Calculated properties

zinc at the sigma-3 (110) CSL twist boundary of body-centred cubic Mo, area per solute atom of 0.84 nm² / r2SCAN (remark: this method missed its lab check) / minimum segregation energy over all sites, relative to a substitutional site in bulk Mo (negative if bound): -0.15 eV